DFT results

r2SCAN with HSE06's shift predicts that non-crystalline hafnium lutetium zirconium oxide (Hf0.52Lu0.43Zr0.05O1.785) (remark: a learned potential made the glass) has a calculated Eg (Tauc) of 5.41 eV and a n at 633 nm of 2.031.
r2SCAN with HSE06's shift gives non-crystalline Si29Al11.3O29.3N30.5 (remark: a learned potential made the glass) a calculated Eg (Tauc) of 5.14 eV and a n at 633 nm of 1.824.